We ran PBEsol on L12-ordered Fe3Pt (-1.5% biaxial strain in the (111) plane) and found that its lowest optical phonon at the zone centre (negative if imaginary) is 148.4 cm⁻¹.